First-principles data

According to SCAN+rVV10, Ti$_{3}$AlN (space group Pm$\bar{3}$m, cubic) ((111)-plane biaxial strain: +3%) has a calculated band gap of 0.00 eV. According to HSE06 hybrid DFT, Sr$_{2}$LuAsO$_{6}$ (space group C2/m, monoclinic) (lattice fixed to that of Sr$_{2}$LuSbO$_{6}$) has a calculated band gap of 4.47 eV.